Simulation summary

crystal, symmetry, method, calculated smallest direct gap [eV], median energy of the optical transitions [eV]
Ca2CdPBi, Cmc21, LC-ωPBE, 5.131, 8.242